First-principles data

Cs4SnTe2S2 (Cmm2)
functional: PBE
remark: doubtful: it includes the strain energy of another functional's geometry
formation energy per atom: -0.85 eV/atom

HfZrO<sub>4</sub> (No. 88)
functional: MACE-MPA-0 (machine-learned potential)
formation energy per atom: -3.59 eV/atom

Sc2PBr3 (P4/mmm)
functional: PBE
formation energy per atom: -1.35 eV/atom

Si<sub>5</sub>C<sub>2</sub>Ge<sub>3</sub> (No. 119)
functional: LDA
remark: doubtful: it includes the strain energy of another functional's geometry
formation energy per atom: 0.31 eV/atom

Nb<sub>4</sub>V<sub>2</sub>C<sub>3</sub> (No. 12)
functional: r²SCAN
remark: doubtful: it includes the strain energy of another functional's geometry
formation energy per atom: -0.55 eV/atom

CsKS (No. 216)
functional: PBEsol
formation energy per atom: -1.05 eV/atom

In<sub>3</sub>AlO<sub>6</sub> (No. 146)
functional: SevenNet-l3i5 (machine-learned potential)
formation energy per atom: -1.88 eV/atom

MnBiSe<sub>2</sub>I (No. 12)
functional: SCAN
remark: doubtful: it includes the strain energy of another functional's geometry
formation energy per atom: -0.60 eV/atom

InGaS2 (R3m), sheet, 1 layer
functional: PBE+D3(BJ)
formation energy per atom: -0.59 eV/atom

BaPbS<sub>2</sub> (No. 14)
functional: LDA
formation energy per atom: -1.54 eV/atom

TaWMo<sub>2</sub> (No. 35)
functional: r2SCAN+SOC
remark: doubtful: it includes the strain energy of another functional's geometry
formation energy per atom: -0.06 eV/atom

Cd<sub>5</sub>HgS<sub>6</sub> (No. 6)
functional: rev-vdW-DF2
formation energy per atom: -0.66 eV/atom

RbKNb<sub>2</sub>O<sub>6</sub> (No. 38)
functional: r²SCAN
remark: doubtful: it includes the strain energy of another functional's geometry
formation energy per atom: -2.78 eV/atom

Hf3C2N (I4/mmm)
functional: PBE
remark: doubtful: it includes the strain energy of another functional's geometry
formation energy per atom: -1.31 eV/atom

Mg<sub>2</sub>Zn<sub>3</sub>O<sub>5</sub> (No. 119)
functional: PBE
formation energy per atom: -1.86 eV/atom

GaAl<sub>5</sub>Sb<sub>5</sub>As (No. 6)
functional: PBEsol
formation energy per atom: -0.14 eV/atom

In<sub>2</sub>SeS (No. 186), free-standing 2D crystal, 1-layer
functional: optB88-vdW
remark: doubtful: it includes the strain energy of another functional's geometry
formation energy per atom: -0.48 eV/atom

Mg2SiGeO6 (R3)
functional: LDA
formation energy per atom: -2.87 eV/atom

Y<sub>3</sub>Sc<sub>4</sub>N<sub>7</sub> (No. 160)
functional: PBE
formation energy per atom: -1.79 eV/atom

MoReNi<sub>4</sub> (No. 12)
functional: PBE
formation energy per atom: -0.06 eV/atom

Ga<sub>3</sub>PAs<sub>2</sub> (No. 44)
functional: PBE
remark: doubtful: it includes the strain energy of another functional's geometry
formation energy per atom: -0.35 eV/atom

β-Cu<sub>2</sub>HgI<sub>4</sub> (No. 121)
functional: PBE
formation energy per atom: -0.34 eV/atom

cubic ZnIn<sub>2</sub>S<sub>4</sub>
functional: PBEsol
formation energy per atom: -0.67 eV/atom

CoAl (No. 12)
functional: PBEsol
formation energy per atom: -0.43 eV/atom
experiment: CoAl (ξ): formation enthalpy -110 kJ/mol